When Mn diffusion along the Σ5 (310)[001] symmetric tilt grain boundary in fcc Ir is calculated with r²SCAN (remark: this method missed its lab check), the sum of migration energy along [13̄0] and any defect formation energy is 2.32 eV.

We ran HSE on an As vacancy–H complex in the interface region of Al₂O₃ on the As-terminated (001) surface of In₀.₅Ga₀.₅As (1.1 Å into the In0.5Ga0.5As from interface 1, the upper As-terminated (001) face of In0.5Ga0.5As against Al2O3) (remark: one site in one model; the passivant doesn't stay bonded at the defect; its depth differs with its charge) and found that its net spin magnetic moment in charge state +4 is 0.00 Bohr magnetons, its shortest bond distance from the H atom, to a neighbouring O, charge state +4 is 0.970 angstrom and its atomic charge of H in the intrinsic atomic orbital basis, charge state +4 is 0.42 e.

When arsenic on the oxygen site (AsO) in wurtzite ZnO [P6₃mc, no. 186] (net spin 0 μB at charge +5 and 1 μB at charge +4, in a metastable form at charge +5) is calculated with DD-r²SCAN (remark: it has rearranged away from the named sites; one charge is never the lowest (negative U); the same atoms are lower as another defect; an unsure charge correction), the generalised configuration coordinate offset ΔQ between the +5 and +4 charge states is 12.23 amu^½ Å and the ΔR_max between charge states +5 and +4 is 1.15 angstrom.

When C on O's site next to Y on Hf's site in HfZrO4 [Pc] (polar orthorhombic phase, Hf and Zr in alternate (001) planes, charge 0, spin 1/2, on the O site with 2 Hf and 2 Zr at a mean 2.19 Å, about C1 symmetry, nucleus: Y with 7 O at 2.16 to 3.02 Å and 1 C at 2.61 Å, part of the defect, 2.61 Å from the atom with the most spin) is calculated with HSE (remark: this charge is never the stable one; the isotropic part lacks core polarization), the isotropic hyperfine constant a of yttrium-89 is -10.7 MHz and the ⁸⁹Y dipolar hyperfine coupling constant T (A∥ = A_iso + 2T) is -2.82 MHz.